{"formula": "Pd2Te3(0001) surface", "sg": "No. 166", "xc": "r²SCAN+rVV10", "E_vac − EF [eV]": 4.87}
{"formula": "Er3O4I", "sg": "P4/mmm", "xc": "r²SCAN", "D_calc [g/cm3]": 8.30, "decomposition energy ΔEd (compound minus competing phases) [meV atom⁻¹]": 140}
{"formula": "LiInO2 (lithium indium oxide)", "sg": "No. 62", "xc": "r²SCAN+rVV10", "G [GPa]": 63, "elastic modulus (E) [GPa]": 163}
{"formula": "CoPt2Zn", "sg": "P4/mmm", "case": "(112) surface", "xc": "r²SCAN", "E_vac − EF [eV]": 4.69}